* beta-Si3N4 in P63/m, vacancy of N, charge -3, on the N site with 3 Si at 1.73 to 1.74 Å, atom: Si with 3 N at 1.82 to 1.97 Å and 2 Si at 2.44 Å, 1.3 Å from the defect: r²SCAN (remark: the vacancy's electrons may be shared out unevenly) Bader charge of Si (ground state) 1.58 e, change in the Bader charge of Si (from the perfect crystal) -1.50 e